Simulation summary

Formula; Symmetry; Functional; Remark; ΔE_mix vs. Pnma CsBaI₃ and Pnma RbBaI₃ [meV/atom]
ordered Cs₀.₂₅Rb₀.₇₅BaI₃; Pm, No. 6; DFT (LDA); doubtful: it includes the strain energy of another functional's geometry; 0.399